Computed values

Task: estimate the DFT-PBE result for GaAlP2 (P3m1) (ε_biax = -2.4% in the (11-20) plane).
Answer: strain normal to the (11-20) plane 1.593 %